Simulation summary

With r2SCAN, we obtain for K interstitial in a-Zr41Si11N48 (relaxed from the largest voids, mean over sites) (remark: a learned potential made the glass) a Bader charge of K (at rest) of 0.70 e, a Bader volume of K (at rest) of 16.4 Å³, a magnetic moment of K (at rest) of 0 μB and a distance from K to its nearest atom (at rest) of 2.57 Å.